Calculated properties

When AgCuSn (I4mm) (at 8 GPa) is calculated with r2SCAN meta-GGA, the volume per atom is 17 A^3/atom.